Computed values

Compound, Symmetry, Case, Functional, Remark, Result
Na2Ga2O2SSe, Pm, -, GW (G0W0@PBE), -, calculated E_g (direct) 4.079 eV
Sn3CdO4, Amm2, -, rVV10, -, volume per atom 18.3 Å³ per atom
WMo3Se4Te4, P3m1, +1.12% shear strain between [1-100] and [11-20], revPBE0+SOC, -, calculated E_g (direct) 1.143 eV
Ti3MoRu2 intermetallic, P4/mmm, -, DFT (PBEsol), -, ΔH_f -0.53 eV atom⁻¹
TaAl2 intermetallic, P6/mmm, same cell size and shape as ZrAl2, r2SCAN meta-GGA, -, density of electronic states g(E) within roughly 0.2 eV on either side of the Fermi level 0.993 states/eV per atom; mean magnitude of the group velocity on the Fermi surface 3.667 10⁵ m/s
KAsF4, C2, under biaxial strain of -0.75% in the (001) plane, GW (G0W0@r2SCAN), -, calculated bandgap energy 8.42 eV
strontium cadmium oxide (Sr5CdO6), C2/m, -, DFT (PBEsol), -, volume per atom 16.1 Å³ per atom
InAl4Sb3As2, I-4m2, -, HSE06 hybrid DFT, without LO-TO splitting, top zone-centre optical mode 355 cm⁻¹
Sr2CaAg intermetallic, P4mm, -, MS-B86bl, -, density of electronic states g(E) within roughly 0.2 eV on either side of the Fermi level 0.982 states/eV per atom
ordered Zn0.5Cd0.5Sb2, Pc, -, r2SCAN+rVV10, doubtful: it includes the strain energy of another functional's geometry, formation energy referenced to the Pna21 phases of ZnSb2 and CdSb2 6.664 meV per atom
OsNi5 intermetallic, Cmmm, -, HSE06 hybrid DFT, -, ΔH_f 0.33 eV atom⁻¹
LaZrSbO6, P312, -, r2SCAN meta-GGA, -, "D_calc 5.688 g/cm^3; average distance from each atom to its closest neighbor 2.058 Å; cell length a 5.419 Å; c 5.141 Å; ⟨d_NN⟩ (Zr site, 6-fold coordination) 2.103 Å"